First-principles data

Task: estimate the r2SCAN meta-GGA result for fluorine atom occupying an interstitial hole at the Σ3 (112)[1-10] symmetric tilt CSL boundary in CsCl-structure RhAl (minimum-energy interstitial configuration, one solute per 0.87 nm²) (remark: not checked against measurements).
Answer: E$_{seg}$ relative to a bulk RhAl interstitial site (negative = bound) -1.61 eV